First-principles data

zirconium tantalum aluminum carbide ZrTa$_8$AlC$_6$ (space group P$\bar{6}$m2), +0.8% biaxial strain in the (0001) plane | SevenNet-l3i5 (machine-learned potential) | strain energy 1.740 meV per atom | average in-plane stress (tensile positive) 2.569 GPa
Li$_3$In intermetallic (space group Fm$\bar{3}$m), on the lattice of Li3Cd | DFT-PBEsol | average nearest-neighbor distance 2.842 Å | In-site bond length averaged over the 8 nearest neighbours 2.842 Å
Co$_9$Cu intermetallic (space group Amm2) | EAM (force field) | V/N 11.2 Å³/atom
ordered WTe$_{1.5}$S$_{0.5}$, sheet | DFT (LDA) (remark: doubtful) | valence band maximum below the vacuum level 5.24 eV
PbMn$_2$GeO$_6$ (space group P4mm) | DFT-PBE | magnetic moment 0.60 μB per atom
VSe2 (space group P-3m1), +1.5% biaxial strain in the (0001) plane | PBE+D3(BJ) | magnetic moment 0.00 μB per atom
Ca2TiMnO6 (space group P4/mmm), at 12 GPa | DFT-r2SCAN (remark: not the ground state) | maximum local spin moment 2.617 Bohr magnetons
ε-silver vanadium oxide (space group C2/m) | DFT-PBE | formation enthalpy -1.94 eV atom⁻¹
PtPd$_3$SiGe$_3$ (space group Pm) | DFT-PBE | electronic DOS in a window of about ±0.2 eV centered on the Fermi energy 0.265 states/eV per atom
Ge2Ga2S5 (space group P-3m1) | DFT (LDA) | electronic DOS in a window of about ±0.2 eV centered on the Fermi energy 0.146 states/eV per atom | elastic modulus C$_{11}$ 78.22 GPa | elastic modulus C$_{12}$ 96.23 GPa | elastic modulus C$_{13}$ 29.51 GPa | elastic modulus C$_{33}$ 65.65 GPa | elastic modulus C$_{44}$ 2.81 GPa
ordered Cd$_{0.5}$Zn$_{0.5}$S (space group P$\bar{4}$m2), on the lattice of CdZnSe2 | DFT-PBE | average nearest-neighbor distance 2.545 Å | S-site bond length averaged over the 4 nearest neighbours 2.587 Å
MnP-type FeAs (space group Pnma), +2.4% shear strain between [001] and [100] | DFT-PBE | maximum local spin moment 1.152 Bohr magnetons | strain energy 2.559 meV per atom | stress in shear 2.514 GPa; vs experiment: unstrained FeAs (MnP type, Pnma): ordered moment 0.51 μB (for Fe, double-helix order)
lutetium lead oxide Lu$_2$Pb$_2$O$_7$ (space group C2/m) | DFT-PBEsol | Hill-averaged shear modulus G$_H$ 23.76 GPa | modulus of elasticity (Hill average) 65.88 GPa | Poisson's ratio (Voigt–Reuss–Hill average) 0.387 | longitudinal wave velocity of the polycrystalline aggregate 4.010 km/s | shear sound speed (polycrystalline) 1.724 km/s
W$_6$Cr$_7$ intermetallic (space group R$\bar{3}$m) | DFT (LDA) (remark: doubtful: it includes the strain energy of another functional's geometry) | formation enthalpy 0.08 eV atom⁻¹
MgNiTe2 (space group P-4m2) | DFT-PBEsol | theoretical bandgap energy 0.00 eV
ordered Ga$_{0.5}$Al$_{0.5}$P (space group R3m) | DFT-PBEsol | lattice constant a 3.858 Å | cell parameter along the c axis 18.90 Å | theoretical density 3.245 g/cc | average nearest-neighbor distance 2.361 Å | distance from gallium to the closest atom in its first coordination shell 2.361 Å | distance from Ga to its farthest first-shell neighbor 2.362 Å
indium gallium oxide InGaO$_3$ (space group R3c) | DFT-PBE | total (electronic + ionic) dielectric constant 16.2
indium aluminum arsenide In$_6$AlAs$_7$ (space group I$\bar{4}$m2) | SevenNet-0 (machine-learned potential) | formation enthalpy -0.26 eV atom⁻¹
indium aluminum nitride In$_2$AlN$_3$ (space group P3m1), -1% biaxial strain in the (0001) plane | HSE06@PBE | theoretical bandgap energy 1.20 eV
TiSi$_2$O$_6$ (space group C222), at 3 GPa | DFT-HSE06 | theoretical smallest valence-to-conduction band gap at the same k-point 6.031 eV
Pt$_3$SeS$_5$, sheet, +1.5% biaxial strain in its plane | GFN1-xTB (tight binding) | strain energy 3.980 meV per atom | average in-plane stress (tensile positive) 1.106 N/m
CuIn intermetallic (space group R$\bar{3}$m), at 20 GPa | DFT-r2SCAN | theoretical bandgap energy 0.00 eV
Ti$_2$Ni$_2$GeSi (space group Pmn2$_1$) | DFT-PBE (remark: doubtful: the average over energy may be far from the value at the Fermi level itself, and can even change the other way) | electronic DOS in a window of about ±0.4 eV centered on the Fermi energy 0.571 states/eV per atom
LiO$_4$Br, sheet, on the lattice of LiO4I | PBE0@PBE | theoretical smallest valence-to-conduction band gap at the same k-point 6.781 eV